Simulation summary

Q: What does hybrid DFT (HSE06) give for Tl2WCl4Br2(1 1 0) surface (C2/m) (11.4 Å slab) (remark: doubtful)?
A: The calculated lowest direct band-gap energy E_dir is 0.638 eV.

Q: What does HSEsol give for Rb2TeAt6(1 0 1) surface (I4/m) (13.5 Å slab)?
A: The calculated lowest direct band-gap energy E_dir is 1.834 eV.

Task: estimate the GW (G₀W₀@r2SCAN) result for ZnGeO3 ilmenite.
Answer: calculated lowest direct band-gap energy E_dir 4.983 eV

Task: estimate the DFT-PBEsol result for LuH2O2Cl(0 1 0) surface (P21/m) (3.5 Å slab).
Answer: calculated lowest direct band-gap energy E_dir 4.769 eV

Q: What does DFT-PBEsol give for the (11-20) surface of Sr2TeBr2 (P-3m1) (7.1 Å film)?
A: The calculated lowest direct band-gap energy E_dir is 2.184 eV.

Task: estimate the r2SCAN+rVV10 result for Cs2RuO2Cl4(1 0 1) surface (I4/mmm) (11.6 Å slab).
Answer: calculated lowest direct band-gap energy E_dir 1.608 eV

Q: What does hybrid DFT (HSE06) give for Rb2AgTaS4 (Fddd)?
A: The calculated lowest direct band-gap energy E_dir is 3.550 eV.

Task: estimate the DFT (LDA) result for Cs2HgF4 (I4/mmm).
Answer: calculated lowest direct band-gap energy E_dir 3.378 eV